DFT results

When CsCdHfPSe2 [Cmcm] is calculated with r2SCAN+rVV10, the magnetic moment is 0.00 μB/atom. When Zr8Pb5C6 [R3m] is calculated with r2SCAN, the magnetic moment is 0.00 μB/atom.